Simulation summary

[PBEsol] PtIrGeSi (No. 6): density of states within about 0.2 eV of the Fermi level = 0.155 states/eV per atom
[LDA] InAuSb2 (No. 156): density of states within about 0.2 eV of the Fermi level = 0.548 states/eV per atom, mean Fermi velocity = 6.276 10⁵ m/s